Computed values

Compound & Space group & Method & Remark & ΔE$_{mix}$ vs. P42/mnm SiC and P42/mnm GeC [meV per atom] \\
\hline
ordered Si$_{0.25}$Ge$_{0.75}$C & Amm2, #38 & HSE12 & doubtful: it includes the strain energy of another functional's geometry & 9.751 \\